DFT results

| compound | space group | system | functional | remark | result |
|---|---|---|---|---|---|
| [Au(C6H5N3)(H2O)]⁺(aq) | - | linear, singlet, ligand bound by 1 ring N, protonated at ring N; ligand, in any protonation state: benzotriazole | ωB97M-V/SMD//B3LYP-D4 with no outer waters | - | Wiberg bond index (WBI) for Au–N(ligand ring) 0.45; gold–water Wiberg bond order (WBO) 0.28 |
| diamond cubic elemental silicon | Fd-3m, No. 227 | defect pair of Sb on a lattice site and Ge on a lattice site, charge +1, atom: Sb with 3 Si at 2.55 Å and 1 Ge at 2.60 Å, part of the defect | HSE06 ΔSCF on r²SCAN geometries | such values missed their lab check, which had only other elements; one k-point can split like atoms by about 0.3 eV | Sb 3d BE shift referenced to the antimony-on-silicon defect with charge +1 -0.04 eV |
| amorphous SiO2 with 4.1 OH groups per square nanometer | - | reaction O-H* + SiHMe(OEt)2 → O-SiHMe(OEt)* + EtOH (first ligand exchange), A = 1.45 nm² per surface cell | r²SCAN+rVV10 | one patch of a glass that a learned potential made | R(H-O) in the transition-state geometry, new bond 1.12 angstrom; R(Si-O) in the transition-state geometry, new bond 2.07 angstrom; TS bond length of the O–H bond that is cleaved 1.31 angstrom; TS bond length of the Si–O bond that is cleaved 1.79 angstrom; lower bound on the imaginary frequency of the transition state 617 cm-1 |
| aqueous conversion of [Zn(NH3)(OH)(H2O)3]⁺ (trigonal bipyramidal, singlet) to [Zn(NH3)(OH)(H2O)2]⁺ (tetrahedral, singlet) | - | balancing H2O in the liquid state | LC-ωPBE-D3(BJ)/SMD//B3LYP-D4 with no outer waters | not checked against measurements | change in standard Gibbs free energy at 25 °C -7.2 kJ mol⁻¹ |
| shorted metal-ferroelectric-metal structure of Pca2_1 Hf0.5Zr0.5O2(111) with Ru(0001) as top and bottom electrodes | - | 6 cation planes thick, ordered alloy, hcp Ru strained to fit the film, abrupt single-domain model, polarization counted from cubic fluorite, with Al in place of all the outermost cations and 1/2 O removed for each outermost cation at its top interface, polarized toward the top interface, at the interface that the polarization points away from | r²SCAN+rVV10 | not checked against measurements | interface distance d from the film's terminal cations to the electrode's first atomic layer 2.88 angstrom; vertical buckling in the electrode's terminating layer at the interface 0.15 angstrom; Bader charge per unit area of the electrode half nearer the interface 1.28 e/nm²; average net Bader charge of the outermost O in the film -1.24 e; height of the film's outermost O atom relative to its last cation plane 0.97 angstrom |
| CrB-type yttrium monosilicide | Cmcm, No. 63 | no grain boundaries, completely diffuse surface scattering, orientation average | RPBE + a Boltzmann size-effect model | not checked against measurements; its bulk resistivity comes from a calculation that missed its lab check | 295 K resistivity of a 5 nm-thick film 78.9 micro-ohm cm; 295 K resistivity of a 10 nm-thick film 60.7 micro-ohm cm; 295 K resistivity of a 20 nm-thick film 51.2 micro-ohm cm; 295 K resistivity of a 50 nm-thick film 45.8 micro-ohm cm |
| adsorbate-free Mo(110) | - | Cl atom (bonded to 3 Mo of the surface; one of 2 alike) of reacted SiH2Cl2 (split into SiH2 (on Mo) and 2 × Cl (on Mo)), surface concentration Γ = 0.89 nm⁻² | r²SCAN+rVV10 | other products may be lower | closest Cl–Mo contact distance to the surface 2.48 angstrom; maximum bond length r_max(Cl–Mo_surf) 2.58 angstrom; height above the topmost non-hydrogen atom of the adsorbate-free surface 1.9 angstrom |
| surface dissociation step SiHF3* + * → SiHF2* + F* on Co/Si-terminated CoSi(100) | - | - | RPBE//rev-vdW-DF2 | - | energy barrier for the surface reaction from the adsorbed initial state 0.76 eV; TS energy vs. gas-phase reactant 0.16 eV |